Calculated properties

We ran HSE06 on r2SCAN geometries on a Zn atom (bonded to 4 O; 3.93 Å from the defect) at two interstitial H from a split H2 (charge 0; as one H on metal and a hydroxyl; the metals nearest to either H are Zn at 1.7 Å, Zn at 1.8 Å, Zn at 2.2 Å, In at 2.6 Å and In at 2.8 Å) in In-Ga-Zn oxide (amorphous, 2:1:3 metal atomic ratio) (remark: such values missed their lab check; a learned potential made the glass) and found that its ⁶⁷Zn C_Q is 23.6 MHz.